- second intermediate in the aqueous cleavage of the Si-F bond of Si(OH)3-F by water, 2 further explicit waters, in pure water, associative path; at this point: adduct: ωB97M-V/SMD//B3LYP-D4 Si-F WBO (bond to leaving group) 0.47, IAO charge on the central Si atom 1.92 e, IAO charge q(F) of the leaving atom -0.67 e